Calculated properties

With LC-ωPBE-D3(BJ)/SMD//B3LYP-D4 with no outer waters, we obtain for the aqueous conversion of [La(C2O4)(OH)(H2O)5] (distorted dodecahedral, singlet, ligand bound by 2 carboxyl O) to [La(C2O4)(OH)(H2O)4] (pentagonal bipyramidal, singlet, ligand bound by 2 carboxyl O) (balanced by liquid water; ligand, in any protonation state: oxalate) (remark: not checked against measurements) a standard Gibbs energy change at 25 °C of -9.1 kJ/mol.

With r²SCAN-D4/SMD//B3LYP-D4 with no outer waters, we obtain for the aqueous conversion of [Cd(C2O4)(OH)(H2O)2]⁻ (distorted trigonal bipyramidal, singlet, ligand bound by 2 carboxyl O) to [Cd(C2O4)(OH)(H2O)3]⁻ (trigonal bipyramidal, singlet, ligand bound by 1 carboxyl O) (balanced by liquid water; ligand, in any protonation state: oxalate) (remark: not checked against measurements) a standard Gibbs energy change at 25 °C of 24.3 kJ/mol.

Calculations on the aqueous conversion of [Mn(C3H4N2)2(H2O)5]²⁺ (pentagonal bipyramidal, sextet, ligand bound by 2 ring N, protonated at ring N ×2) to [Mn(C3H4N2)2(H2O)3]²⁺ (trigonal bipyramidal, sextet, ligand bound by 2 ring N, protonated at ring N ×2) (balanced by liquid water; ligand, in any protonation state: pyrazole) with ωB97M-V/SMD//B3LYP-D4 with no outer waters (remark: not checked against measurements) yield a standard Gibbs energy change at 25 °C of -4.9 kJ/mol.

With r²SCAN-D4/SMD//B3LYP-D4 with no outer waters, we obtain for the aqueous conversion of [Hg(CH2N5)2(H2O)2] (distorted seesaw, singlet, ligand bound by 2 ring N) to [Hg(CH2N5)2] (linear, singlet, ligand bound by 2 ring N) (balanced by liquid water; ligand, in any protonation state: 5-aminotetrazolate) (remark: not checked against measurements) a standard Gibbs energy change at 25 °C of -2.7 kJ/mol.

With r²SCAN-D4/SMD//B3LYP-D4 with no outer waters, we obtain for the aqueous conversion of [Zn(C6H8N3O2)(H2O)3]⁺ (octahedral, singlet, ligand bound by 1 amine N, 1 carboxyl O and 1 ring N, protonated at ring N) to [Zn(C6H8N3O2)(H2O)2]⁺ (square pyramidal, singlet, ligand bound by 1 amine N, 1 carboxyl O and 1 ring N, protonated at ring N) (balanced by liquid water; ligand, in any protonation state: L-histidinate) (remark: not checked against measurements) a standard Gibbs energy change at 25 °C of 4.0 kJ/mol.

Calculations on the aqueous conversion of [Sb(C4H4O6)(OH)4]⁻ (octahedral, singlet, ligand bound by 1 alcohol O and 1 carboxyl O, protonated at alcohol O and carboxyl O) to [Sb(C4H3O6)(OH)3]⁻ (octahedral, singlet, ligand bound by 1 alcohol O and 2 carboxyl O, protonated at alcohol O) (balanced by liquid water; ligand, in any protonation state: L-tartrate) with ωB97M-V/SMD//B3LYP-D4 with 12 explicit outer waters and a learned potential's vibrations (remark: not checked against measurements; unsure by about 10 kJ/mol) yield a standard Gibbs energy change at 25 °C of 22.0 kJ/mol.

With r²SCAN-D4/SMD//B3LYP-D4 with no outer waters, we obtain for the aqueous conversion of [Ru(C2H5O7P2)(OH)(H2O)2] (octahedral, triplet, ligand bound by 1 alcohol O and 2 phosphoryl O, protonated at phosphoryl O ×2) to [Ru(C2H6O7P2)(OH)2(H2O)] (trigonal bipyramidal, singlet, ligand bound by 1 alcohol O and 1 phosphoryl O, protonated at phosphoryl O ×3) (balanced by liquid water; ligand, in any protonation state: 1-hydroxyethane-1,1-diphosphonate) (remark: not checked against measurements) a standard Gibbs energy change at 25 °C of 43.8 kJ/mol.

Calculations on the aqueous conversion of [Pb(C2H4NO2)(OH)(H2O)] (distorted seesaw, singlet, ligand bound by 1 amine N and 1 carboxyl O) to [Pb(C2H4NO2)(OH)(H2O)2] (seesaw, singlet, ligand bound by 1 carboxyl O) (balanced by liquid water; ligand, in any protonation state: glycinate) with PBE0-D3(BJ)/SMD//B3LYP-D4 with no outer waters (remark: not checked against measurements) yield a standard Gibbs energy change at 25 °C of 30.9 kJ/mol.

Calculations on the aqueous conversion of [Fe(C2H8N2)2(H2O)2]²⁺ (octahedral, quintet, ligand bound by 4 amine N) to [Fe(C2H8N2)2(H2O)2]²⁺ (octahedral, singlet, ligand bound by 4 amine N) (ligand, in any protonation state: ethylenediamine) with ωB97M-V/SMD//B3LYP-D4 with 12 explicit outer waters and a learned potential's vibrations (remark: not checked against measurements; unsure by about 10 kJ/mol) yield a standard Gibbs energy change at 25 °C of 25.0 kJ/mol.

With ωB97M-V/SMD//B3LYP-D4 with no outer waters, we obtain for the aqueous conversion of [Sn(C6H5O7)(OH)2(H2O)]⁻ (octahedral, singlet, ligand bound by 1 alcohol O and 2 carboxyl O, protonated at carboxyl O) to [Sn(C6H6O7)(OH)3(H2O)]⁻ (octahedral, singlet, ligand bound by 1 alcohol O and 1 carboxyl O, protonated at carboxyl O ×2) (balanced by liquid water; ligand, in any protonation state: citrate) (remark: not checked against measurements) a standard Gibbs energy change at 25 °C of 31.6 kJ/mol.

With PBE0-D3(BJ)/SMD//B3LYP-D4 with no outer waters, we obtain for the aqueous conversion of [Ce(C4H4O6)(OH)(H2O)4]⁺ (dodecahedral, singlet, ligand bound by 1 alcohol OH and 2 carboxyl O, protonated at alcohol O and coordinated alcohol O) to [Ce(C4H4O6)(OH)(H2O)5]⁺ (dodecahedral, singlet, ligand bound by 1 alcohol O and 1 carboxyl O, protonated at alcohol O and carboxyl O) (balanced by liquid water; ligand, in any protonation state: L-tartrate) (remark: not checked against measurements) a standard Gibbs energy change at 25 °C of 11.7 kJ/mol.